{"formula": "amorphous Ga-Zn oxide (Ga:Zn = 1:2)", "case": "O atom (bonded to 1 Ga and 2 Zn; 2.96 Å from the defect) at an O vacancy (charge 0; the missing O was bonded to 1 Ga and 3 Zn; nearest metals Zn at 1.7 Å, Zn at 1.8 Å, Zn at 1.9 Å, Ga at 3.0 Å and Zn at 3.2 Å)", "xc": "LAK on r2SCAN geometries", "remark": "such values missed their lab check; a learned potential made the glass; includes a lasting rearrangement of the glass", "nuclear quadrupole coupling constant C_Q of ¹⁷O [MHz]": 4.60}
{"formula": "the gas-phase dissociative ionization e⁻ + AsH(NEtMe)2 → As(NEtMe)2 + H⁺ + 2 e⁻", "xc": "B2GP-PLYP-D3(BJ)//ωB97X-D3(BJ)", "remark": "not checked against measurements", "thermodynamic threshold energy at 0 K [eV]": 16.37}